Calculated properties

TiV4W (space group F-43m) by DFT-r2SCAN (remark: doubtful) => resistivity at 300 K 157 μΩ cm
trigonal hafnium tantalum nitride HfTaN (space group P3m1) by DFT-PBEsol => resistivity at 300 K 21 μΩ cm
SrPd2In (space group R-3m) by DFT-PBEsol => resistivity at 300 K 10 μΩ cm
orthorhombic calcium copper silicide Ca$_{2}$CuSi (space group Amm2), on the lattice of Ca2IrSi by DFT-r2SCAN => resistivity at 300 K 44 μΩ cm